{"compound": "GaAlCdS4", "space_group": "I-4, tetragonal", "method": "LAK", "remark": "doubtful: it includes the strain energy of another functional's geometry", "CdGa2S4–CdAl2S4 mixing energy (I-4 endmembers as reference) [meV per atom]": 0.879}